Within PET-OMat-S (machine-learned potential), Pb8Cd2Te3SSe6 (Pm) is found to have a volume of 30.2 Å^3/atom.
Within rVV10, Ti₃Se₂ (I4/mmm, tetragonal) is found to have a volume of 19.2 Å^3/atom.